Within DFT-PBEsol, HfRu2Sb2 (I4/mmm) is found to have a volume of 19.4 Å³ per atom.